Computed values

r2SCAN gives InGa8Al2 (space group C2/m, no. 12) a mean In Bader volume of 23.4 Å³, a mean Ga Bader volume of 20.7 Å³ and a mean Al Bader volume of 13.5 Å³.